Q: What does r2SCAN+rVV10 give for the reaction I* + H* → HI(g) (recombinative desorption) at two bonded surface atoms (Si-I and Si-H) on Si(110) with H termination away from the reaction site (1.25 nm² cell) (remark: this method missed its lab check on barriers)?
A: The activation barrier is 2.98 eV.

Task: estimate the rev-vdW-DF2//r2SCAN+rVV10 result for the reaction O-H* + SiMe(NMe2)3 → O-SiMe(NMe2)2* + HNMe2 (SiMe(NMe2)3 = tris(dimethylamino)(methyl)silane) on a-SiO2 slab with 4.1 surface OH per nm² (1.45 nm² cell) (remark: r2SCAN+rVV10 missed its lab check on barriers; one patch of a glass that a learned potential made; the slab has a lower form).
Answer: activation barrier (from the adsorbed state) 0.76 eV, transition-state energy (relative to the separated reactants) -0.43 eV and largest barrier from a minimum on the path itself 0.97 eV

Q: What does ωB97M-V//r2SCAN+rVV10 give for the reaction hexyne → C6H10* (in which the surface's Si-N bond parts; hexyne = 3-hexyne) on amorphous Si3N4, surface groups: 4.3 NH2/nm² + 4.3 NH/nm² (1.16 nm² cell) (remark: r2SCAN+rVV10 missed its lab check on barriers; its edge-sharing tetrahedra may be unusually reactive; one patch of a glass that a learned potential made; the adsorbed and transition states count from slightly different forms of the surface; the reference surface relaxed to a lower form; the slab has a lower form; the surface rearranged as it relaxed)?
A: The activation barrier (from the adsorbed state) is 2.19 eV.

Task: estimate the ωB97M-V//r2SCAN+rVV10 result for the reaction Mo(MeCp)(CO)2(NO) → Mo(MeCp)(CO)(NO)* + CO (Mo(MeCp)(CO)2(NO) = dicarbonyl(methylcyclopentadienyl)(nitrosyl)molybdenum) on a-Al2O3 slab with 7.2 surface OH per nm² (1.11 nm² cell) (remark: r2SCAN+rVV10 missed its lab check on barriers; one patch of a glass that a learned potential made; the slab has a lower form).
Answer: activation barrier (from the adsorbed state) 1.08 eV and transition-state energy (relative to the separated reactants) -0.19 eV

Q: What does RPBE//r2SCAN+rVV10 give for the reaction H2O(g) → OH* + H* (dissociative adsorption) at the two atoms of one dimer (bare Ge and bare Ge) on clean Si(001)-2×1 (2.36 nm² cell) (remark: r2SCAN+rVV10 missed its lab check on barriers; the adsorbed state is at another site)?
A: The activation barrier (from the adsorbed state) is 1.10 eV.